According to r²SCAN+rVV10, Bi6 Br1 Ni1 (C2/m, no. 12) (NSP calculation) has a density of 9.10 g/cm³, a cohesive energy of 2.80 eV/atom and a states at Fermi level of 0.274 per eV per atom.
At the r2SCAN level, RbZr2Pd2As3 (P-3m1) shows a density of 6.24 g/cm³, an energy above competing phases of 72 meV/atom, a cohesive energy of 4.48 eV/atom and a states at Fermi level of 0.13 per eV per atom.
At the HSE06 level, TlAlSe2 (I4/mcm) shows a calculated least direct gap of 1.13 eV, a density of 6.03 g/cm³ and an energy above competing phases of 17 meV/atom.
According to HSE06, As1 P1 Zn1 (P21, no. 4) has a volume of 22.6 Å³ per atom.